Simulation summary

r2SCAN with HSE06 band edges run on YAg2GaS4 (P1), Si on Ga's site, site 1a at 0.97 0.58 0.57 finished: zero phonon line (hole capture at charge -1) = 1.17 eV, relaxation energy (hole capture at charge -1) = 0.67 eV, mean phonon energy (hole capture at charge -1) = 17 meV, lower bound on the Huang Rhys factor (hole capture at charge -1) = 39.8, classical barrier to nonradiative capture (hole capture at charge -1) = 0.09 eV, emission peak if radiative (hole capture at charge -1) = 0.49 eV
r2SCAN with HSE06 band edges run on CaTiGeO5 (#15), O vacancy, crystallographic site 4e, x/a = 0, y/b = 0.07, z/c = 0.25 (remark: further charges may be stable; By its imaginary polar vibration the perfect crystal would distort at 0 K, and these numbers are for the undistorted form) finished: zero phonon line (hole capture at charge +1) = 3.92 eV, relaxation energy (hole capture at charge +1) = 0.93 eV, mean phonon energy (hole capture at charge +1) = 87 meV, lower bound on the Huang Rhys factor (hole capture at charge +1) = 10.7, classical barrier to nonradiative capture (hole capture at charge +1) = 2.39 eV, emission peak if radiative (hole capture at charge +1) = 2.99 eV